Simulation summary

compound  case  theory  remark  result
methyl-functionalized amorphous SiO$_{2}$ (model of SiOCH) with 2.8 Si-CH$_{3}$/nm² and 1.4 OH/nm²  reaction O-H* + CoCp2 → O-Co(C5H5)* + CpH (CoCp2 = bis(cyclopentadienyl)cobalt), 1.45 nm² slab cell, gas phase at 10 Pa  transition-state theory on rev-vdW-DF2//r2SCAN+rVV10  this method missed its lab check on sticking probabilities; a spin crossing wasn't calculated; its electronic state is in doubt; one patch of a glass that a learned potential made; the slab may have a lower form  log10(net TOF / s⁻¹) at 150 °C, without competing reactions -11.0; log10(net TOF / s⁻¹) at 250 °C, without competing reactions -8.1; log10(net TOF / s⁻¹) at 350 °C, without competing reactions -6.1; log10(net TOF / s⁻¹) at 450 °C, without competing reactions -4.9
amorphous Si3N4 with 4.3 NH2 and 4.3 NH per nm²  reaction N-H* + Hf(NEtMe)4 → N-Hf(NEtMe)3* + HNEtMe (Hf(NEtMe)4 = tetrakis(ethylmethylamido)hafnium) at a full inhibitor layer of acetylacetone (enol) (bound by Hacac + NH2* → C5H7O2* + NH3; 3.4 per nm²), less one molecule per cell,, 1.16 nm² cell, gas at 10 Pa  transition-state theory on HSE06-D3(BJ)//r2SCAN+rVV10  not checked against measurements; crowded by its periodic images; from a constrained structure, not a true saddle; its edge-sharing tetrahedra may be unusually reactive; one patch of a glass that a learned potential made; the slab has a lower form; with estimated vibrations  log10(net TOF / s⁻¹) at 150 °C, without competing reactions -26.8; log10(net TOF / s⁻¹) at 250 °C, without competing reactions -22.5; log10(net TOF / s⁻¹) at 350 °C, without competing reactions -19.6
Ru(0001) (clean surface)  reaction [C4H11O3P]* + Ru(PhEt)(Et-chd) → [C4H11O3P]Ru(PhEt)* + Et-chd (Ru(PhEt)(Et-chd) = (1-ethyl-1,4-cyclohexadiene)(ethylbenzene)ruthenium) at a full inhibitor layer of butylphosphonic acid (bound by BuPO3H2 → PC4H10O3* + ½ H2; 5.7 per nm²), 1.57 nm² slab cell, gas phase at 10 Pa  transition-state theory on r2SCAN+rVV10  not checked against measurements; crowded by its periodic images; from a constrained structure, not a true saddle; its electronic state is in doubt; the final products' energy is unknown; the reference layer relaxed to a lower form; with estimated vibrations  log10(net TOF / s⁻¹) at 150 °C, without competing reactions -74.0; log10(net TOF / s⁻¹) at 250 °C, without competing reactions -59.9; log10(net TOF / s⁻¹) at 350 °C, without competing reactions -50.3
amorphous HfO$_{2}$ surface bearing 6.7 OH groups per nm²  reaction SiMe2(nBu)(NMe2) → SiMe2(nBu)* + NMe2* (SiMe2(nBu)(NMe2) = butyl(dimethylamino)dimethylsilane), 1.19 nm² slab cell, gas phase at 10 Pa  transition-state theory on ωB97M-V//r2SCAN+rVV10  r2SCAN+rVV10 missed its lab check on sticking probabilities; a lower path may exist; crowded by its periodic images; one patch of a glass that a learned potential made; the product can fall back, so it assumes a further step that takes 1 s; with estimated vibrations  log10(net TOF / s⁻¹) at 150 °C, without competing reactions -22.0; log10(net TOF / s⁻¹) at 250 °C, without competing reactions -19.9; log10(net TOF / s⁻¹) at 350 °C, without competing reactions -19.5; log10(net TOF / s⁻¹) at 450 °C, without competing reactions -19.3